Simulation summary

According to r²SCAN+rVV10, the reaction HBr(g) → HBr(surface, split or whole) on rearranged bare monoclinic HfO2(001) after adsorption of 11.4 HBr/nm² (simulation cell with a 1.05 nm² cross-section parallel to the surface) (remark: not checked against measurements; a rebuilt layer, which a real surface needn't reach) has a mean reaction energy (from zero up to this coverage) of -1.27 eV and a mean reaction energy (from 8.5 per nm² up to this coverage) of -0.67 eV. According to r²SCAN on HSE06 geometries, tungsten incorporated on the silicon sublattice in 3C-SiC (3C, charge +1, S=1/2, nearly D2d-symmetric) has a net spin on all the C atoms of 0.13 electrons, a net spin on all the Si atoms of 0.18 electrons and a net spin on all the W atoms of 0.69 electrons. According to rev-vdW-DF2, the reaction CH4* → CH3* + H* on Mo/Si-terminated tetragonal MoSi2(110) has a C-H distance in the transition state (breaking bond) of 1.67 Å, a magnitude of the transition state's imaginary frequency (rigid slab) of 771 cm-1, a net Bader charge on the adsorbate in the transition state of -0.48 e and a zero-point correction to the forward barrier of -0.12 eV. At the r²SCAN+rVV10 level, a freestanding ZrO2 membrane with (100) faces and 6 cation layers, derived from the polar oIII polymorph (Pca2_1) (polarization along c, 1×2 in-plane cell, no adsorbates, 1 Ti-for-Zr substitutions per 51 Å² cell, dopants one cation layer below the surface) (remark: not checked against measurements; the doped film is only metastable) shows a mean change on doping in the bond vectors of cation layer 1 (counted from the face near the dopants) of 0.21 Å, a mean change on doping in the bond vectors of cation layer 2 (counted from the face near the dopants) of 0.24 Å, a mean change on doping in the bond vectors of cation layer 3 (counted from the face near the dopants) of 0.07 Å, a mean change on doping in the bond vectors of cation layer 4 (counted from the face near the dopants) of 0.04 Å, a mean change on doping in the bond vectors of cation layer 5 (counted from the face near the dopants) of 0.02 Å and a mean change on doping in the bond vectors of cation layer 6 (counted from the face near the dopants) of 0.02 Å. At the r²SCAN molecular dynamics level, the recoil ejection of SiF from the surface of initially bare α-quartz SiO2(0001), closed by siloxane bridges, then modified (added HF: 0.7 per nm²) (kick along the outward normal to the group SiF as a whole, which has 3 Si-O bonds to the surface and whose Si lies 1.52 Å below the highest atom, 1.44 nm² cell at 0 K, one trajectory after a recoil of 23.94 eV) shows a kinetic energy of the SiF along the normal (at 5.48 fs) of 20.70 eV, a kinetic energy of the SiF along the normal (at 11.2 fs) of 14.73 eV, a kinetic energy of the SiF along the normal (at 18.69 fs) of 9.44 eV, a kinetic energy of the SiF along the normal (at 27.58 fs) of 7.05 eV, a kinetic energy of the SiF along the normal (at 36.5 fs) of 5.99 eV and a kinetic energy of the SiF along the normal (at 48.49 fs) of 4.87 eV. According to r²SCAN with HSE06 band edges, silver at an interstitial site in rutile GeO2 [P4_2/mnm] (remark: a lower state may be missing) has a zero phonon line (electron capture at charge +2) of 2.04 eV, a relaxation energy (electron capture at charge +2) of 1.27 eV, a mean phonon energy (electron capture at charge +2) of 64 meV, a classical barrier to nonradiative capture (electron capture at charge +2) of 0.12 eV and an emission width at 300 K (electron capture at charge +2) of 0.73 eV. At the LAK on r²SCAN geometries level, an In atom (bonded to 4 O; to 5 O without the defect; 3.95 Å from the defect) at an O vacancy holding two H (charge +2; as one H on metal and a hydroxyl; the missing O was bonded to 3 Ga; nearest metals Ga at 1.5 Å, Zn at 2.9 Å, Ga at 3.0 Å, Ga at 3.0 Å and Ga at 3.0 Å) in amorphous In-Ga-Zn-O (In:Ga:Zn = 1:4:1) (remark: such values missed their lab check, which had only other elements; a learned potential made the glass; includes a lasting rearrangement of the glass) shows a quadrupole coupling C_Q of ¹¹⁵In of 365 MHz. At the DD-PBE0 on HSE06 geometries level, hafnium incorporated on the aluminum sublattice paired with calcium incorporated on the aluminum sublattice in alpha-Al2O3 [R-3c] (charge -1, spin 1/2, about C3 symmetry, nucleus: Al with 6 O at 1.85 to 1.98 Å, 5.12 Å from the atom with the most spin, mean of 3 alike) (remark: the isotropic part lacks core polarization) shows an isotropic ²⁷Al hyperfine coupling a of 1.41 MHz and an axial ²⁷Al hyperfine coupling b (A∥ = a + 2b) of 0.20 MHz. At the PW6B95-D3(BJ)//ωB97X-D3(BJ) level, the gas-phase oxidative addition TaHCp2 + HBr → TaH2Cp2Br (remark: the same calculation in ωB97M-V missed its lab check on transition metals' reaction enthalpies; strong spin-orbit coupling is left out) shows a reaction enthalpy at 298 K of -216.1 kJ/mol. According to HSE, hafnium incorporated on the yttrium sublattice paired with calcium incorporated on the yttrium sublattice in cubic Y2O3 [Ia-3] (most stable configuration of each charge state) (remark: the supercell may bias an open shell's anisotropy; not checked against measurements) has a transition level above the valence band top at a hydrostatic volume change of -1.5% (+1/0) of 0.383 eV, a transition level above the valence band top at a hydrostatic volume change of +1.5% (+1/0) of 0.419 eV, a transition level above the valence band top at -2% biaxial strain in the (001) plane in the most favourable orientation (+1/0) of 0.373 eV, a transition level above the valence band top at +2% biaxial strain in the (001) plane in the most favourable orientation (+1/0) of 0.431 eV, a transition level above the valence band top at -1% strain under uniaxial stress along [110] in the most favourable orientation (+1/0) of 0.402 eV and a transition level above the valence band top at +1% strain under uniaxial stress along [110] in the most favourable orientation (+1/0) of 0.399 eV. According to r²SCAN with semicore states, an O atom (bonded to 1 In and 2 Ga at 1.88 to 2.17 Å) in amorphous In-Ga-Zn-O (In:Ga:Zn = 3:1:1) (melt-quench model no. 5, without defects) (remark: such values missed their lab check; a learned potential made the glass) has a quadrupole coupling C_Q of ¹⁷O of 5.40 MHz. According to HSE06 on r²SCAN geometries, an In atom (neighbours O at 2.10, 2.16, 2.16, 2.21, 2.22 and 2.35 Å; nearest metal In at 2.95 Å; 2.31 Å from the defect) at an O vacancy (charge +2; the missing O was bonded to 4 In; nearest metals In at 2.3 Å, In at 2.7 Å, In at 2.7 Å, In at 2.9 Å and In at 3.5 Å) in amorphous In-Zn mixed oxide with a molar In-to-Zn ratio of 5:1 (remark: such values missed their lab check, which had only other elements; a learned potential made the glass; includes a lasting rearrangement of the glass) has a quadrupole coupling C_Q of ¹¹⁵In of 223 MHz and a field-gradient asymmetry η of 0.69. At the r²SCAN level, Na on Ta's site in TaB2 [P6/mmm] (remark: not checked against measurements; the ideal crystal is unstable in this method) shows a solution energy (against bulk Na and bulk Ta) of 0.79 eV. According to r²SCAN+rVV10//rev-vdW-DF2, the reaction CO* → C* + O* on Si-terminated ZrSi2(021) (axes c < a < b) (remark: not checked against measurements) has a reaction energy (each species adsorbed separately) of -1.96 eV. According to harmonic transition-state theory on r²SCAN+rVV10//rev-vdW-DF2, the reaction Ir(acac)(CO)* → Ir(CO)* + acac* on Ir(100) (acac: acetylacetonate) (remark: the same calculation in rev-vdW-DF2 missed its lab check on barriers; the saddle is mainly another motion than the bond's breaking) has a log10 of the forward rate constant in s⁻¹ (200 °C) of 5.7, a log10 of the forward rate constant in s⁻¹ (300 °C) of 7.1, a log10 of the forward rate constant in s⁻¹ (400 °C) of 8.0 and a log10 of the backward rate constant in s⁻¹ (300 °C, per site at unit coverages) of 6.8. At the ωB97M-V/SMD//B3LYP-D4 level, the reaction in water in which H2SO5 oxidizes the Si–C bond of Si(OH)F2-CH3 (a molecular model of an organosilicate low-k material) (3 more explicit waters, c(etchant) = 1 mol/L, etchant preassembled, oxidation in multiple steps) (remark: this method missed its lab check) shows an electronic energy of the reactant complex relative to the separated reactants of -33.8 kJ/mol, an electronic energy of the first transition state relative to the separated reactants (Si-O forms and 2 H transfers) of 21.0 kJ/mol, an electronic energy of the intermediate relative to the separated reactants (adduct) of 10.3 kJ/mol and an electronic energy of the product complex relative to the separated reactants of -381.1 kJ/mol. According to r²SCAN ΔSCF on r²SCAN+rVV10 geometries, a Sn atom (in C3H10NOSn; bonded to O, C and N, and to 2 O of the surface) of the adsorbed product of the step O-SnMe(NMe2)2* + H2O → O-SnMe(NMe2)(OH)* + HNMe2 (earlier: SnMe(NMe2)3 binds at O-H and loses NMe2 as HNMe2) on hydroxylated wurtzite ZnO(0001), with 5.6 bridging OH per nm² (coverage 0.92 per nm²) (remark: its lab check passed, but had no case like this; the slab has an unscreened polarization field; the slab's own field lowers the top's lines by roughly 0.2 eV against the substrate's; its calibration, in a metal, may not carry over; the product may have lower forms) has a core-level Sn 3d5/2 binding energy (from the vacuum level of the adsorbate-free surface, calibrated to one measured line) of 489.47 eV. At the PBEsol on HSE06 geometries level, Mn on Al's site in wurtzite AlN [P63mc] (charge +2, spin 1, about C3v symmetry) shows a net spin on all the Al atoms of 0.10 electrons, a net spin on all the Mn atoms of 1.76 electrons and a net spin on all the N atoms of 0.13 electrons. According to RPBE//r²SCAN+rVV10, the reaction Sn (adatom) + Al (top layer) → Sn (top layer) + Al (adatom) (incorporation of an adatom) on clean AlAs(110) slab (calculated in a cell of 1.36 square nanometers) (remark: not checked against measurements) has an incorporation energy (negative if favourable) of 0.32 eV. At the DD-PBE0 + transition-state theory with r²SCAN prefactors level, H interstitial in amorphous In-Hf-Zn-O (In:Hf:Zn = 3:1:2) (averaged across sites) (remark: a learned potential made the glass; not checked against measurements; in r2SCAN it would probably ionise first at some sites) shows a log10 of the lowest-barrier hop's rate per second (charge -1, H moves among the metals, at 100 °C) of 0.4, a log10 of the lowest-barrier hop's rate per second (charge -1, H moves among the metals, at 250 °C) of 4.0 and a log10 of the lowest-barrier hop's rate per second (charge -1, H moves among the metals, at 400 °C) of 6.0. According to RPBE//rev-vdW-DF2, decomposition of CHC* to C2* + H* on Ru/Si-terminated RuSi(110) in the CsCl structure type, preloaded with 14.4 Si/nm² (0.97 nm² of surface per periodic cell) (remark: the barrier may be too high, as the path starts above the reactants' lowest state; the surface itself rearranges) has an energy of the transition state less that on the clean surface, both relative to the gas of 0.26 eV. At the RPBE on rescaled r²SCAN geometries level, a free-standing 1.05 nm diameter [110] nanowire of HfN [Fm-3m] (24 atoms per repeat, as Hf12N12) shows a density of states at the Fermi level of 0.173 states/(eV atom). At the r²SCAN ΔSCF on r²SCAN+rVV10 geometries level, an F atom (in F3S, which has no bond to the surface; bonded to S; F-S 1.58 Å) of reacted SF6 (split into F3S (with no bond to the surface), F (on In), F (on As) and F (on Ga)) on bare In0.5Ga0.5As(110) surface (areal coverage of 0.69 per square nanometer) (remark: not checked against measurements; the alloy is an ordered stand-in; other products may be lower; less sure, as electrons probably drifted into a level that the hole pulls down) shows a core-level F 1s binding-energy shift (relative to F bonded to S in gaseous SF6) of -2.16 eV and a final-state (screening) part of the F 1s shift (relative to F bonded to S in gaseous SF6) of -2.38 eV. According to HSE, a vacancy on the Ga site near the interface of SiO2 on both polar surfaces of GaN (d = 1.2 Å from interface 2 into GaN, (000-1) N-face of GaN abutting SiO2, NN: 4 N) (remark: one site in one model; a metastable level; the defect moves or rebonds away from this site; includes a wider rearrangement of the stack; not converged with the cell's size; this method missed its lab check; includes rebonding) has a vertical level above valence band of GaN (charge 0 to -1) of 3.75 eV, a relaxation energy after the vertical transition (charge 0 to -1) of 1.10 eV, a vertical level above valence band of GaN (charge -1 to 0) of 0.55 eV, a relaxation energy after the vertical transition (charge -1 to 0) of 2.10 eV and a mass-weighted displacement ΔQ between the charge states (0/-1) of 22.8 amu^½ Å. According to r²SCAN+rVV10, polar o-Hf0.5Zr0.5O2 co-doped with cation-site Ta (12.5%) and anion-site N (6.25%) (fully relaxed at zero stress, one Hf14Zr14Ta4O60N4 special quasirandom structure, uniform switching path that exchanges the polar and spacer layers) (remark: not checked against measurements) has an energy of the reversed state relative to the start, with the dopants left in place of 40.1 meV per formula unit and a spontaneous polarization (half the charge switched along c) of 56.1 μC/cm². At the r²SCAN+rVV10//rev-vdW-DF2 level, the elementary step Al(N(CH3)2)3* + NiCl2* → Al(N(CH3)2)3Cl* + NiCl* over NiAl(100) with Al termination (remark: the same calculation in rev-vdW-DF2 missed its lab check; close to its periodic image, so may depend on the cell's size) shows an activation barrier from the separately adsorbed reactants of 0.98 eV. According to r²SCAN, fluorine at an interstitial site paired with oxygen incorporated on the nitrogen sublattice in GaN (charge state 0, Cs symmetry) has a bond length O-Ga (the shortest at the defect, 72-site cell, one k-point) of 1.871 Å, a bond length F-Ga (the shortest at the defect, 72-site cell, one k-point) of 1.911 Å and a net spin moment of 0 μB. At the ωB97X-D3(BJ) level, the encounter complex in the gas-phase protolytic reaction of TiI4 with CH3CH2OH yielding Ti(CH3CH2O)I3 and HI (spin multiplicity 1) shows a Ti-I distance (bond that the reaction breaks) of 2.58 Å, a Ti-I Mayer bond order (bond that the reaction breaks) of 1.10, a H-O distance (bond that the reaction breaks) of 0.97 Å, a H-O Mayer bond order (bond that the reaction breaks) of 0.92, a Ti-O distance (bond that the reaction forms) of 2.18 Å and a Ti-O Mayer bond order (bond that the reaction forms) of 0.33. According to ωB97M-V/SMD//B3LYP-D4, the reaction SiF2(NH2)(N(SiH3)2) + H2O2 → SiF2(NH2)(OOH) + SiH3(NHSiH3) in aqueous solution (purely implicit solvation in pure water, undissociated molecules at 1 M) (remark: checked against only a few measurements) has a Gibbs energy of reaction at 25 °C of -10.6 kJ/mol and an electronic energy of reaction of 0.8 kJ/mol. At the RPBE//rev-vdW-DF2 level, the surface reaction WCl5(ads) + Si(CH3)3(ads) → WCl4(ads) + SiCl(CH3)3(ads) on W(110) (remark: this method puts whole depositions too far uphill) shows a reaction energy (each species adsorbed separately) of 0.20 eV. According to r²SCAN with semicore states, an O atom (bonded to 2 Ga and 1 Zn at 1.84 to 1.98 Å) in amorphous In-Ga-Zn oxide (In:Ga:Zn = 2:1:3) (defect-free, quenched sample 3) (remark: such values missed their lab check; a learned potential made the glass) has a quadrupole coupling C_Q of ¹⁷O of 4.88 MHz. According to LAK on r²SCAN geometries, an O atom (bonded to 2 In and 1 Ga; 1.44 Å from the defect) at interstitial H (charge +1; as a hydroxyl; nearest metals Ga at 2.4 Å, Ga at 2.7 Å, In at 2.8 Å, In at 2.8 Å and In at 2.8 Å) in amorphous In-Ga oxide (In:Ga = 1:1) (remark: such values missed their lab check; a learned potential made the glass) has a quadrupole coupling C_Q of ¹⁷O of 2.15 MHz.